Task: estimate the ωB97X-D3(BJ) (ωB97X-V for some structures) result for the gas-phase oxidative addition Ru(cymene) + H2S → RuH(cymene)(SH) (cymene: p-cymene).
Answer: S(products) − S(reactants) at 298 K and 1 bar -173.8 J/(mol K) and zero-point vibrational energy contribution to the heat of reaction 13.6 kJ/mol

Task: estimate the PBEsol ΔSCF on r2SCAN+rVV10 geometries result for a surface Si atom (bonded to 4 Ni and Si, and to Si of the adsorbate; 0.1 Å above the adsorbate-free surface's top heavy atom; one of 2 alike) beside intact adsorbed SiCl2 on bare NiSi(010), in the setting Pnma, whose b is the shortest axis (coverage 0.89 per nm²) (remark: its lab check passed, but had no case like this; the thin slab distorts; the surface is metastable, as it has a lower form; at best metastable, as a reacted form is lower).
Answer: Si 2p3/2 core-level binding energy (CLBE, Fermi-level reference, aligned to one measured peak) 99.29 eV and XPS chemical shift of Si 2p3/2 from the substrate component -0.48 eV

Q: What does r2SCAN give for Te on O's site in bixbyite In2O3 [Ia-3] (in its lowest form at each charge) (remark: not checked against measurements)?
A: The ΔV_rel (q = +2, EF = EV) is 24.1 Å3, the ΔV_rel (q = +2, EF = EC) is 34.9 Å3, the (dE_f/dε_∥)_min over orientations, (001) biaxial strain, tension positive, q = +2, EF = E_VBM is -331 meV/%, the upper bound over defect orientations of the formation energy change per unit tensile biaxial strain in the (001) plane, charge +2, Fermi level at VBM is -126 meV/%, the dE_f/dε for uniaxial stress ∥ [110] (ε > 0 in tension, q = +2, EF = E_VBM, min. over orientations) is -149 meV/% and the upper limit over orientations of the formation energy vs. tensile strain slope, uniaxial stress along [110], charge +2, Fermi energy at the valence band edge is -19 meV/%.

Task: estimate the r2SCAN + T-matrix result for a substitutional tungsten impurity at the tin site in rutile SnO₂ (q = +2) (remark: not checked against measurements; the defect's scattering is probably a little low; a charged defect's resonance can depend on the cell's size; the change in the bonds probably reaches beyond the atoms calculated).
Answer: lowest frequency of resonant phonon scattering, identified from phase shifts, sharp or broad 2.2 THz

Task: estimate the DD-RSH-CAM result for a substitutional carbon impurity at the zinc site in ordered Mg₀.₅Zn₀.₅Se [P-4m2, no. 115] (alloy with ordered site occupancies).
Answer: (-/2-) defect level above the top of the valence band 3.43 eV and (-/2-) defect level below the bottom of the conduction band 0.32 eV

Q: What does HSE06 give for a gallium-on-arsenic antisite paired with a substitutional oxygen impurity at the arsenic site in GaAs (charge 0, spin 1/2, about C1 symmetry, nucleus: As with 4 Ga at 2.46 to 2.52 Å, 3.77 Å from the atom with the most spin) (remark: the isotropic part lacks core polarization; in a test radical the isotropic part was over 25% off the all-electron value)?
A: The Fermi contact hyperfine constant of ⁷⁵As is 71.4 MHz and the ⁷⁵As anisotropic hyperfine constant b (A∥ = a + 2b) is 27.1 MHz.

Task: estimate the r2SCAN result for a substitutional cobalt impurity at the titanium site in anatase (TiO₂) (total magnetic moment 3 μB for q = +2 and 2 μB for q = +1, metastable configuration at q = +1) (remark: the same atoms are lower as another defect; the spin is unsure; such energies were too low in their lab check).
Answer: vertical luminescence energy for conduction-band electron capture, initial defect charge +2 1.45 eV

Q: What does r2SCAN give for B in an interstitial site at the commensurate Al₃Sc(111)/TaN(0001) interface, TaN in the WC-type structure with N termination (one impurity atom per 0.87 nm², near-coincidence match of 1:4 surface cells, in-plane rotation 0°, misfit accommodated by straining TaN -1.6% and -1.6%) (remark: this method missed its lab check; an idealized interface, with no sites tried inside the TaN; the conductor would break within itself first; the fracture surfaces are metastable)?
A: The Rice-Wang strengthening energy per solute atom (positive = strengthening, negative = embrittling), solute remaining on the Al₃Sc surface is -1.07 eV and the solute effect on work of separation, ΔW_sep per unit area, solute on the Al₃Sc cleavage surface is -0.20 J/m^2.

Q: What does ωB97M-V/SMD//B3LYP-D4 give for the first intermediate in the aqueous cleavage of the Si-O bond of Si(OH)F2-OH by H3PO4 with H3O⁺ (3 further explicit waters, etchant at 1 mol/L, its parts already together, associative path; at this point: adduct)?
A: The Wiberg bond index of the Si–O bond to the leaving group is 0.67, the IAO partial charge of the central Si is 1.98 e and the IAO charge q(O) of the leaving atom is -0.85 e.

Q: What does HSE06 ΔSCF on r2SCAN+rVV10 geometries give for a C atom (bonded to H, 2 C and Pt; one of 2 alike) of intact adsorbed Pt(MeCp)Me3 on p(2×2) asymmetric-dimer reconstruction of clean Si(100) (coverage 0.85 × 10¹⁴ cm⁻²) (remark: its lab check passed, but had no case like this; partly dissociated, with a bond stretched by over 18%; at best metastable, as a reacted form is lower)?
A: The C 1s binding energy (referenced to the vacuum level of the adsorbate-free surface, calibrated to one measured line) is 289.79 eV.

Task: estimate the r2SCAN result for Se-doped GaP (F-43m, 7.7×10²⁰ cm⁻³, 3.12% of P sites substituted) (periodic charge-neutral doping, pristine r2SCAN lattice constants, SOC not included) (remark: not checked against measurements).
Answer: L-valley energy relative to the conduction band minimum in the undoped host 0.184 eV, shift of the L-point conduction band valley relative to EC after doping 0.035 eV, undoped-host Γ-valley offset EΓ − Ec 0.486 eV and Gamma-valley energy shift with respect to the CB edge due to doping -0.008 eV

Q: What does r2SCAN+rVV10 give for an N atom (in C4H13N2Si; bonded to 2 C and Si, and to Ga of the surface) of reacted SiH(NMe2)3 (split into C4H13N2Si (on Ga and N) and C2H6N (on Ga)) on GaN(10-10) (clean surface) (coverage 1.01 × 10¹⁴ cm⁻²) (remark: other products may be lower)?
A: The N–C bond length is 1.49 Å, the N–Si bond length is 1.89 Å, the interatomic distance of the N-Ga bond (adsorbate to substrate) is 2.06 Å and the height above the topmost non-hydrogen atom of the adsorbate-free surface is 1.8 Å.

Task: estimate the rev-vdW-DF2//r2SCAN+rVV10 result for the removal of one surface atom as NbF5(g) on NbN(100) from a bare start, with 10.3 N per nm² substituted, each by 3 F (0.78 nm² supercell) (remark: not checked against measurements; a rebuilt layer, which a real surface needn't reach; an upper bound; the slab may be too thin).
Answer: E_rem, lowest value among the sites found, any ligands sourced from the surface 4.42 eV

Task: estimate the CCSD(T)//ωB97X-D3(BJ) result for the gas-phase dissociative ionization e⁻ + CrCp(NH2) → Cr(NH2) + Cp⁺ + 2 e⁻ (remark: not checked against measurements).
Answer: thermodynamic threshold energy at 0 K 12.21 eV

Task: estimate the LAK ΔSCF on r2SCAN geometries result for an In atom (with a share of the trapped electrons; neighbours O at 2.21, 2.23, 2.27 and 2.42 Å; nearest metal Zn at 2.75 Å; 1.99 Å from the defect) at an O vacancy holding one H (charge -1; as H on metal; the missing O was bonded to 1 In and 3 Zn; nearest metals Zn at 1.3 Å, In at 2.0 Å, Zn at 2.1 Å, Zn at 2.3 Å and Zn at 3.1 Å) in amorphous In-Zn oxide (In:Zn = 1:3) (remark: not checked against measurements; a learned potential made the glass; it may ionize in a larger cell; metals trap two of the electrons, and in HSE06 such forms are almost never as stable as charge +1; without the cell's charged background, about 0.2 eV higher per unit of positive charge).
Answer: XPS chemical shift ΔEb of the In 3d level relative to its mean in the defect-free film -0.20 eV

Task: estimate the PBEsol on HSE06 geometries result for a substitutional zirconium impurity at the hafnium site paired with an oxygen monovacancy in monoclinic HfO₂ (charge +1, spin 1/2, on the O site with 3 Hf at a mean 2.08 Å, about C1 symmetry, nucleus: Hf with 6 O at 2.03 to 2.22 Å, 3.43 Å from the atom with the most spin).
Answer: spin density integrated over the atom's Voronoi cell 0.179 electrons

Task: estimate the RPBE on r2SCAN geometries result for a substitutional vanadium impurity at the silicon site in CoSi₂ [Fm-3m, no. 225] (remark: not checked against measurements).
Answer: solution energy of V relative to bulk V and bulk Si 0.04 eV

Task: estimate the LC-ωPBE-D3(BJ)/SMD//B3LYP-D4 with no outer waters result for the formation of [Sn(C₆H₄O₂)₂(H₂O)₂] from [Sn(C₆H₄O₂)(OH)₂(H₂O)₂] and C₆H₆O₂ in aqueous solution with release of 2 H₂O (ligand, in any protonation state: catecholate) (remark: not checked against measurements, and ωB97M-V/SMD's mean absolute error on binding constants is 9.3 log units).
Answer: base-10 logarithm of the equilibrium constant at 25 °C 2.0

Q: What does LAK ΔSCF on r2SCAN geometries give for an O atom (of a hydroxyl; neighbours In at 2.19 Å (which has 5 O), In at 2.22 Å (6 O), In at 2.44 Å (6 O); H at 0.984 Å; 0.98 Å from the defect) at interstitial H (charge -1; as a hydroxyl; nearest metals In at 2.5 Å, In at 2.6 Å, In at 2.6 Å, In at 2.8 Å and In at 2.9 Å) in a-InZnO (In:Zn = 5:1) (remark: a learned potential made the glass; it may ionize in a larger cell; metals trap two of the electrons, and in HSE06 such forms are almost never as stable as charge +1; without the cell's charged background, about 0.2 eV higher per unit of positive charge)?
A: The XPS chemical shift ΔEb of the O 1s level relative to its mean in the defect-free film is 1.23 eV.

Task: estimate the rev-vdW-DF2 result for SiH₂I₂* → SiH₂I* + I* on Ru/Si-terminated CsCl-type RuSi(110) with 7.2 Cl/nm² preadsorbed (supercell area of 0.97 nm²) (remark: this method missed its lab check on clean surfaces' barriers; the surface itself rearranges; only an estimate, as no saddle converged; it binds differently on the clean surface; the clean surface's value is doubtful).
Answer: TS energy shift, covered minus clean surface, gas-referenced 1.29 eV

Q: What does rev-vdW-DF2 give for the sublimation Al3(C6H18PSi2)3H6(s) → Al3(C6H18PSi2)3H6(g) (C6H18PSi2 has SMILES C[Si](C)(C)[P-][Si](C)(C)C) (molecular crystal, space group P63) (remark: this method missed its lab check on differences between like compounds)?
A: The zero-point contribution to ΔH_sub is -4.2 kJ/mol.

Q: What does r2SCAN+rVV10 on rev-vdW-DF2 geometries give for an ordered monolayer of the phosphonic acid C10H6F17O3P (R-PO(OH)2 → RPO3* + H2, R = 1H,1H,2H,2H-perfluorodecyl) on (111) face of bare rhodium (grafting density 2.68 molecules/nm², 1 per simulation cell) (remark: this kind of calculation missed its lab check; such changes were mostly too negative)?
A: The ΔΦ is 1.11 eV.

Q: What does transition-state theory on rev-vdW-DF2//r2SCAN+rVV10 give for the reaction HfCl4 → HfCl3* + Cl* (dissociative adsorption) on adsorbate-free monoclinic WO₃(001) (1.08 nm² supercell) (remark: r2SCAN+rVV10 missed its lab check on barriers; the saddle may be that of another motion; this method's largest rise lies between other states)?
A: The log10 k (s⁻¹) for barrier crossing from the adsorbed state, 100 °C is 5.9, the log10 k (s⁻¹) for barrier crossing from the adsorbed state, 200 °C is 7.2, the log10 k (s⁻¹) for barrier crossing from the adsorbed state, 300 °C is 8.0 and the log10 k (s⁻¹) for barrier crossing from the adsorbed state, 400 °C is 8.6.

Q: What does harmonic transition-state theory on r2SCAN+rVV10//rev-vdW-DF2 give for the reaction Zr(CH3CH(CH2)CH3)I3* + H* → ZrI3* + CH3CH(CH3)CH3* on Al-terminated D023-ZrAl3(110) (remark: the same calculation in rev-vdW-DF2 missed its lab check on barriers)?
A: The log10 of the forward rate coefficient in s⁻¹ per surface site at 200 °C, for unit coverages of the reactants is 5.4, the log10 of the forward rate coefficient in s⁻¹ per surface site at 300 °C, for unit coverages of the reactants is 6.8, the log10 of the forward rate coefficient in s⁻¹ per surface site at 400 °C, for unit coverages of the reactants is 7.8 and the log10 of the reverse reaction rate per site in s⁻¹ at unit coverages and 300 °C is 6.1.